First-principles data

| Compound | Symmetry | Functional | Result |
|---|---|---|---|
| Ag₄Br₂Cl₅ | P1̄ | r²SCAN+rVV10 | plasma frequency ω_p 2.02 eV; root-mean-square Fermi velocity 3.04 ×10⁵ m/s; resistivity–mean free path product (ρλ) 42.2 ×10⁻¹⁶ Ω m²; ħω_p,min 0.71 eV; ω_p,max 3.33 eV; resistivity–mean free path product along the best axis 16.9 ×10⁻¹⁶ Ω m² |
| Zn₃Rh₄Ge | R3̄m | DFT-r2SCAN | unscreened Drude plasma frequency ħω_p 5.59 eV; lowest of the three principal unscreened plasma energies 5.41 eV; lowest plasmon excitation energy 19.15 eV; solar absorptance of an opaque sample 43 %; fraction of daylight transmitted by a 10-nm-thick film 25 %; width of the hyperbolic frequency range 0.00 eV |
| Pd5Bi2Sb2 | C2/m | DFT-r2SCAN | C46 -9.4 GPa |
| Y₈BSe₃S₄ | R3̄m | DFT-r2SCAN | Y–B nearest-neighbor distance 2.61 Å; Y–S nearest-neighbor distance 2.74 Å; Y–Se nearest-neighbor distance 2.87 Å |
| Sr3Ni | Cmcm | r²SCAN+rVV10 | C11 41.1 GPa; C12 11.2 GPa; C13 16.0 GPa; C22 31.2 GPa; C23 8.9 GPa; C33 26.9 GPa |
| PtNi₅Co₆ | Immm | DFT-r2SCAN | saturation magnetisation μ_0M_s 1.34 T; spin polarisation at the Fermi level -56 % |
| NaRbCsBP₂ | C2/m | DFT-r2SCAN | r2SCAN-calculated gap in the absence of spin-orbit effects 2.06 eV |
| BeK₂F₄ | Pnma | DFT-r2SCAN | electric field gradient (EFG) V_zz at beryllium nuclei 0.053 ×10²¹ V/m²; η_Q(Be) 0.99; Be quadrupolar coupling magnitude 0.067 MHz; Be NQR frequency ν_NQR (highest line) 0.039 MHz |